Calculated properties

According to r²SCAN, the Sc-Pt-Ni compound Sc₃PtNi₂ (P4/mmm) has a mean density of states in a window of roughly ±0.2 eV centred on E_F of 0.581 states/eV per atom.

At the DFT-LDA level, iron gallium silicide (Fe₃GaSi₂) (P6/mmm) shows a mean density of states in a window of roughly ±0.4 eV centred on E_F of 0.675 states/eV per atom, a spin polarization around the Fermi energy of -51.51 %, a max. atomic spin moment m_s of 1.351 Bohr magnetons, a magnetocrystalline anisotropy energy E_MCA (positive favors an easy axis) of 0.129 meV/atom, a MAE density (easy axis if positive) of 1.636 MJ/m³ and an element-resolved orbital moment for the most magnetic element of 0.055 Bohr magnetons.

At the GGA-PBEsol level, the (010) surface of TiBi2 (Fddd) (5.1 Å film) shows a work function φ of 4.04 eV.

At the HSEsol level, the Ta-Fe-Ga compound Ta₂Fe₃Ga (P6₃/mmc) shows a calculated bandgap of 0.00 eV.

At the TASK level, a two-dimensional structure of ordered Sb₂S₀.₅Te₂.₅ (remark: doubtful) shows a conduction band minimum below the vacuum level of 3.69 eV.

At the PET-OMat-S (machine-learned potential) level, Ta6Mo5Co (Immm) shows an enthalpy of formation of -0.17 eV per atom.

According to r2SCAN+SOC, the (001) surface of Ta5Ru6Pt (Immm) (12.7 Å film) has a work function φ of 4.75 eV.

At the r2SCAN+D3(BJ)-ATM level, a neutral Na interstitial in cesium sodium thallium fluoride (Cs₂NaTlF₆) (Fm-3m) (40-atom simulation cell) (remark: doubtful) shows a total spin moment per cell of 0.926 Bohr magnetons and a max. atomic spin moment m_s of 0.114 Bohr magnetons.

According to SG4, a neutral Ge monovacancy (site 1 of 2) in strontium digermanide (R-3m) (24-atom supercell, Ge-rich conditions) (remark: doubtful) has a defect formation energy of 1.99 eV.

According to HISS+SOC, a (11-20) slab of tantalum niobium vanadium carbide (TaNb₂VC₂) (P3m1) (7.7 Å thin film) has a calculated bandgap of 0.00 eV.

At the HSE level, the (10-10) Ni₃Ti₃Ge₂Si surface (P-62m) (16.0 Å thin film) shows a calculated bandgap of 0.00 eV.

According to DFT-LDA, Au at the Ni position in V-Ni compound VNi (P4/nmm) (1 in every 16 substituted) has a mean density of states in a window of roughly ±0.4 eV centred on E_F of 0.986 states/eV per atom.